monoclinic La3NPBi in #11
functional: optPBE-vdW
remark: doubtful: it includes the strain energy of another functional's geometry
formation energy: -1.4 eV/atom